Simulation summary

| Compound | Space group | Case | Theory | Remark | Result |
|---|---|---|---|---|---|
| c-BN:Ge (F-43m) with Ge_N on 3.12% of N sites, 2.7×10²¹ cm⁻³ | - | periodically repeated neutral impurity with 3m point symmetry, at the pure host's r2SCAN lattice constants, SOC not included | HSE06 on r2SCAN geometries | not checked against measurements; another form is close in energy, and other methods may prefer it | computed average energy of the spin-majority Ge p gap state, referenced to the valence-band maximum 1.92 eV; computed bottom of the majority-spin Ge p level in the gap above the valence band edge 1.60 eV; computed majority-spin Ge p gap-level top, E − E$_{VBM}$ 2.26 eV; majority-spin Ge p gap-state occupancy 100 %; Ge-projected weight of the majority-spin Ge p level within the bandgap 33 % |
| initially bare Nb(110), after adsorbing 6.5 Br per nm² | - | 0.92 nm² cell | RPBE//r2SCAN+rVV10 | r2SCAN+rVV10 missed its lab check on level shifts | vacuum level relative to the Fermi level 3.89 eV; work function change relative to the unmodified surface -0.50 eV |
| alpha-Al2O3 | R-3c | N on O's site next to Si on Al's site, in its lowest form at each charge | hybrid DFT (HSE06) | the supercell may bias an open shell's anisotropy; not checked against measurements | change in formation energy per unit tensile biaxial strain in the (001) plane for charge state +1 with the Fermi level at the valence band maximum 88 meV/%; lowest slope of formation energy vs. tensile strain among defect orientations, uniaxial stress along [100], charge +1, Fermi level at the valence band maximum 14 meV/%; max. dE_f/dε over orientations (uniaxial stress ∥ [100], tensile ε > 0, q = +1, E$_F$ = E$_{VBM}$) 46 meV/% |
| an extra Ir atom in amorphous TiSi2O6 | - | charge 0, mean over cells | PBEsol on r2SCAN geometries | not checked against measurements; a learned potential made the glass | E$_m$ for migration 10 Å away from the lowest-energy site 2.02 eV |
| polar Pca2_1 Hf$_{0.5}$Zr$_{0.5}$O$_2$(001) slab between the O faces of two IrO$_2$(100) electrodes shorted together | - | 8 cation planes thick, ordered alloy, rutile IrO2 strained to fit the film, abrupt single-domain model, polarization counted from cubic fluorite, with 1/2 N added for each outermost cation at its top interface, polarized toward the top interface, at the interface that the polarization points away from | r2SCAN+rVV10 | not checked against measurements; the film reconstructed here | areal density of contacts between oxygen in the film and iridium in the electrode 7.6 per nm²; shortest O(film)–Ir(electrode) distance 1.85 angstrom; mean separation of film O and electrode Ir atoms in contact across the interface 1.93 angstrom; areal density of contacts between zirconium in the film and oxygen in the electrode 5.0 per nm²; shortest Zr(film)–O(electrode) distance 2.16 angstrom; mean separation of film Zr and electrode O atoms in contact across the interface 2.37 angstrom |
| α-cristobalite SiO$_2$(101) with 4.9 single Si-OH groups per nm² | - | reaction O-InCl2* + Sb(SiMe3)3 → O-InCl(Sb(SiMe3)2)* + SiMe3Cl (ligand swap with a co-reactant; following O-H* + InCl3 → O-InCl2* + HCl; the grafted In is bonded to one O and one OH of the surface), lateral cell area of 1.63 nm² | transition-state theory on ωB97M-V//r2SCAN+rVV10 | not checked against measurements | log10 k (s⁻¹) for barrier crossing from the adsorbed state, 100 °C -3.2; log10 k (s⁻¹) for barrier crossing from the adsorbed state, 200 °C 0.1; log10 k (s⁻¹) for barrier crossing from the adsorbed state, 300 °C 2.3; log10 k (s⁻¹) for barrier crossing from the adsorbed state, 400 °C 3.8 |
| wurtzite AlN with 8.33% B and 8.33% Y on the cation sublattice | - | zero stress, single Al$_{40}$B$_4$Y$_4$N$_{48}$ SQS, homogeneous polarization switching via the nonpolar h-BN-like phase | DFT-PBEsol | - | spontaneous polarisation along c, taken as half the switched charge 130.1 μC/cm2 |
| wurtzite GaN | P63mc | Li on Ga's site next to Sn on Ga's site, charge 0, spin 1/2, about C1 symmetry, nucleus: Ga with 4 N at 1.92 to 1.95 Å, 1.94 Å from the atom with the most spin | hybrid DFT (HSE06) | the isotropic part lacks core polarization | principal value of A(⁶⁹Ga) closest to zero -101 MHz; middle principal value of A(⁶⁹Ga) by magnitude -102 MHz; ⁶⁹Ga A-tensor eigenvalue of largest magnitude -104 MHz |
| amorphous In-Zn-O with In:Zn = 1:5 | - | Zn atom (bonded to 4 O; 3.15 Å from the defect) at an O vacancy (charge 0; the missing O was bonded to 1 In and 3 Zn; nearest metals Zn at 1.5 Å, Zn at 2.0 Å, Zn at 2.4 Å, In at 2.5 Å and Zn at 3.1 Å) | DFT (r2SCAN) | not checked against measurements; a learned potential made the glass; with the core hole its sign may differ | Zn 1s binding energy shift without final-state effects, relative to the Zn average in the defect-free film 0.10 eV; initial-state contribution to the Zn 1s binding energy shift, referenced to the same atom with no defect present 0.06 eV |
| hydrolytic cleavage of the aluminum–arsenic bond of the AlAs model compound Al(OH)$_2$(H$_2$O)-AsH$_2$ by H2O in an aqueous medium | - | extra explicit H2O: 3, medium: pure water, reaction: hydrolysis | ωB97M-V/SMD//B3LYP-D4 | this method missed its lab check; includes the metal's uptake of water; the metal may hold too few waters | electronic energy of the reactant complex relative to the isolated reactants -63.8 kJ/mol; electronic energy of the first transition state relative to the separated reactants (Al-As breaks) -26.1 kJ/mol; electronic energy of the intermediate relative to the separated reactants (with the bond broken and no new group other than water on the metal) -53.4 kJ/mol; electronic energy of TS2 (H transfer) relative to the separated reactants -47.3 kJ/mol; electronic energy of the product complex relative to the isolated reactants -117.2 kJ/mol |
| amorphous In-Ga-O with In:Ga = 1:5 | - | O atom (bonded to 1 In and 2 Ga; 2.80 Å from the defect) at an O vacancy holding one H (charge +1; as H on metal; the missing O was bonded to 1 In and 2 Ga; nearest metals Ga at 1.7 Å, In at 2.2 Å, Ga at 2.8 Å, Ga at 3.0 Å and Ga at 3.3 Å) | DFT (r2SCAN) | such values missed their lab check; a learned potential made the glass; includes a lasting rearrangement of the glass | ¹⁷O quadrupole coupling C_Q (eQV_zz/h) 2.58 MHz; EFG asymmetry parameter η 0.48 |
| NiSi | Pnma | zirconium atoms randomly occupying silicon lattice sites, 12.0 defects per 100 lattice sites, i.e. 24% of the Si sublattice | DFT-PBEsol | the lattice partly rebuilt itself on relaxing; a cell changed shape, which a film might not allow; not fully relaxed | g(E$_F$), electronic density of states per atom at the Fermi level 0.46 states/(eV atom) |
| the gas-phase dissociative ionization e⁻ + S(OtBu)2 → S(OtBu)⁺ (as loosely held pieces) + OtBu + 2 e⁻ | - | - | ωB97M-V//ωB97X-D3(BJ) | not checked against measurements | thermodynamic threshold energy at 0 K 10.66 eV |
| adsorbate-free monoclinic HfO$_2$($\bar{1}$11) | - | one impact of a neutral 25 eV Xe atom, θ = 0° from the surface normal, impact parameter b = 0.80 Å (O, depth 1.2 Å) and 1.59 Å (Hf, depth 1.2 Å), T$_{slab}$ = 0 K, depth = 0 at the topmost host atom, negative above | r2SCAN molecular dynamics | one trajectory, not a mean | potential energy gained by the system at time 343.6 fs 6.47 eV; potential energy gained by the system at time 385.6 fs 7.95 eV |
| Cu(dmap)2* to Cu(CH$_3$N(CH$_3$)CH$_2$C(CH$_3$)O)(dmap)* + H* step on Al-terminated θ-CuAl$_2$(001) at a C$_2$H$_5$ precoverage of 2.7 per nm² | - | 1.83 nm² cell, dmap: 1-dimethylamino-2-propoxide | harmonic transition-state theory on rev-vdW-DF2 | this method missed its lab check on clean surfaces' barriers; may be too fast, as any rise to the separated fragments isn't counted; further bonds break past the saddle | base-10 logarithm of the reaction probability per incident gas molecule at 300 °C, if not blocked by the layer 0.0 |
| Ge-I | - | nitrogen–silicon complex (NGe–SiGe), most stable geometry for each charge state | DFT (r2SCAN) | - | lowest principal value of the elastic dipole tensor for q = +1, E$_F$ = E$_{VBM}$ (positive = expansive) -13.5 eV; intermediate principal value of the force dipole tensor (elastic dipole, positive for dilation of the crystal) in the +1 charge state, E$_F$ at the valence band top -11.7 eV; highest elastic dipole principal value for the defect with charge +1, Fermi level at the top of the valence band (expansion positive) -11.7 eV |
| A-La$_2$O$_3$ | - | aluminum–zirconium complex (AlLa–ZrLa), charge 0, spin 1/2, about Cs symmetry, nucleus: La with 7 O at 2.40 to 2.65 Å, 4.01 Å from the atom with the most spin, mean of 2 alike | hybrid DFT (HSE06) | hardly checked against measurements for such a metal; this charge is never the stable one; the isotropic part lacks core polarization | ¹³⁹La Fermi contact hyperfine coupling 18.6 MHz; anisotropic ¹³⁹La hyperfine coupling constant b (A∥ = a + 2b) 0.78 MHz |
| (100) ScF$_3$ at the fivefold site | - | reaction Sc* + 3 F* + DME(g) → Sc vacancy + ScF3(DME)(g) (DME = 1,2-dimethoxyethane) at a top Sc atom (originally bonded to 5 F), A = 1.62 nm² per surface cell | ωB97M-V//r2SCAN+rVV10 | not checked against measurements; includes a rearrangement of the surface; the vacancy's form may be peculiar to r2SCAN+rVV10 | overall energy of reaction per atom etched 3.47 eV |
| amorphous Ga-Zn oxide (Ga:Zn = 1:1) | - | Ga atom (bonded to 5 O; to 4 O without the defect; 3.77 Å from the defect) at an O vacancy (charge 0; the missing O was bonded to 2 Ga and 1 Zn; nearest metals Ga at 1.5 Å, Ga at 1.6 Å, Zn at 2.3 Å, Zn at 3.3 Å and Ga at 3.6 Å) | DFT (r2SCAN) | not checked against measurements; a learned potential made the glass; with the core hole its sign may differ | Ga 1s binding energy shift without final-state effects, relative to the Ga average in the defect-free film -0.12 eV; initial-state contribution to the Ga 1s binding energy shift, referenced to the same atom with no defect present -0.04 eV |
| Si$_3$H$_8$* → SiH$_3$SiH$_2$SiH$_2$* + H* on Br-precovered, Si-terminated NbSi$_2$(10$\bar{1}$2) (6.5 Br/nm²) | - | lateral cell area: 1.53 nm² | RPBE//rev-vdW-DF2 | not checked against measurements; the surface itself rearranges; an adsorbed state may be short-lived | energy change of the surface reaction, each species adsorbed on its own 0.56 eV |
| zinc-blende GaAs | F$\bar{4}$3m | tin–vacancy complex (SnGa–VAs), net charge 0 e | DFT (r2SCAN) | such values missed their lab check, which had only other elements; one k-point can split like atoms by about 0.3 eV | average change in gallium 2p binding energy from its perfect-crystal value for 2 atoms 2.7 Å from the defect center (initial-state approximation) 0.31 eV; initial-state shift in Ga 2p core-electron binding energy (ΔCEBE) from its perfect-crystal value, for a single atom 3.2 Å from the defect center 0.70 eV; average change in gallium 2p binding energy from its perfect-crystal value for 2 atoms 4.2 Å from the defect center (initial-state approximation) -0.05 eV; average change in gallium 2p binding energy from its perfect-crystal value for 2 atoms 4.3 Å from the defect center (initial-state approximation) 0.00 eV; initial-state shift in Ga 2p core-electron binding energy (ΔCEBE) from its perfect-crystal value, for a single atom 5.1 Å from the defect center -0.20 eV; initial-state shift in Ga 2p core-electron binding energy (ΔCEBE) from its perfect-crystal value, for a single atom 5.7 Å from the defect center -0.17 eV |
| second transition state in the aqueous cleavage of the Si-O bond of Si(OH)3-OAl(OH)2(H2O) (a cluster model of a silicate of Al) by water (helped by H3PO4) | - | 3 further explicit waters, etchant at 1 mol/L, associative path; at this point: H transfer | ωB97M-V/SMD//B3LYP-D4 | - | Wiberg bond index (WBI) for the Si-O bond to the departing group 0.40; leaving O atom charge (IAO) -0.86 e |
| the reaction HI* → H* + I* on Ru(0001) precovered with 9.8 CO per nm² | - | 1.02 nm² cell | rev-vdW-DF2 | this method missed its lab check on clean surfaces' barriers; the saddle is mainly another motion than the bond's breaking | forward activation barrier from the adsorbed reactant 0.04 eV; reverse barrier referenced to the products adsorbed separately 1.72 eV |
| wurtzite GaN with Cr on 25% of the cation sites | - | stress-free, one quasi-random Ga36Cr12N48 cell, lowest unconstrained path found for polarization reversal in 48 formula units | r2SCAN+rVV10 | an electronic state is unsure | average volume per cation in the transition-state structure 23.34 Å^3; transition-state c/a ratio 1.643 |
| pristine aluminum (111) substrate | - | N atom (in H3N2; bonded to 2 H and N, and to Al of the surface) of the adsorbed product of the step N2H4 → NHNH2* + H* (N2H4 dissociates at a bond to H), surface concentration Γ = 0.91 nm⁻² | r2SCAN on r2SCAN+rVV10 geometries | the product may have lower forms | Bader effective charge of nitrogen in the ground state -1.04 e; Bader charge on N in the core-hole state, including the charge of the hole -1.13 e; core-hole-induced increase in the adsorbate's Bader electron count (overestimates CT) 0.55 |
| amorphous Ga-Zn oxide (Ga:Zn = 5:1) | - | Ga atom (with a share of the trapped electrons; neighbours O at 1.86, 1.90 and 1.95 Å; nearest metal Ga at 2.46 Å; 1.48 Å from the defect) at an O vacancy with one H 2.1 Å away (charge -1; as H on metal; the missing O was bonded to 3 Ga; the metals nearest to the vacant site are Ga at 1.5 Å, Ga at 1.7 Å, Ga at 2.5 Å, Ga at 3.5 Å and Zn at 3.5 Å) | DFT (r2SCAN) | such values missed their lab check; a learned potential made the glass; metals trap two of the electrons; the sign means little, as η is near 1 | C_Q(⁷¹Ga) 18.5 MHz; EFG asymmetry parameter η 0.90 |
| Si at the Σ17 (530)[001] symmetric tilt grain boundary in bcc W | - | interstitial, 1.14 solute atoms per nm² | PBEsol + Landauer transport | the same calculation in r2SCAN missed its lab check on pure metals' clean boundaries; may not be converged | excess specific resistance relative to the clean boundary -0.070 fΩ m²; RA 1.32 fΩ m²; mean electron reflection probability 55.0 %; Landauer conductance per unit area 0.4158 ×10¹⁵ S/m² |
| Nb_Te in free-standing monolayer 2H-MoTe$_2$ | - | - | rev-vdW-DF2 | not checked against measurements | neutral formation energy from bcc Nb and solid Te 3.27 eV |
| wurtzite ZnS alloyed with Mg at 16.7% of the cation sites | - | zero pressure, one Zn$_{40}$Mg$_8$S$_{48}$ SQS | DFT-PBEsol | not checked against measurements | c-axis longitudinal acoustic velocity with piezoelectric stiffening 5.95 km s⁻¹ |
| diamond cubic Si | Fd$\bar{3}$m | indium–nickel complex ($\mathrm{In_{Si}}$–$\mathrm{Ni_{i}}$), most stable geometry for each charge state | DD-r2SCAN | - | (-/0) acceptor level above the valence band 0.59 eV; pressure coefficient of the (0/-1) charge transition level with respect to the valence band edge -15 meV/GPa; pressure derivative of the (0/-1) level depth below the conduction-band minimum -2 meV/GPa |
| the reaction 19 HfSi(s) + HfCp2Cl2(g) → 19/2 HfSi2(s) + 10 HfC(s) + 1/2 HfCl4(g) + 5 H2(g) | - | - | rev-vdW-DF2 | this method missed its lab check, putting depositions too far uphill | reaction energy without zero-point or thermal corrections -5.40 eV; Gibbs free energy of reaction at 200 °C and 1 bar partial pressure of each gas -9.36 eV; Gibbs free energy of reaction at 300 °C and 1 bar partial pressure of each gas -9.87 eV; Gibbs free energy of reaction at 400 °C and 1 bar partial pressure of each gas -10.42 eV |
| reaction AlH3(N(CH3)3)* → AlH3* + N(CH3)3* on Al-terminated Al3Ti(110) precovered with 6.4 I per nm² | - | lateral cell area: 1.4 nm² | rev-vdW-DF2 | this method missed its lab check on clean surfaces' barriers; an adsorbed state may be short-lived; the layer has a lower arrangement that the search missed; only an estimate, as no saddle converged | forward activation barrier from the adsorbed reactant 0.92 eV |